{"formula": "monoclinic Rh₂Ni₅Al₇", "sg": "P2/m", "xc": "PBEsol", "average DOS within approximately ±0.4 eV of the Fermi level [states/eV per atom]": 0.440}
{"formula": "Ag2Al", "sg": "P4/nmm", "case": "(110) surface, 8.1 Å film", "xc": "AM05", "work function Φ [eV]": 4.08}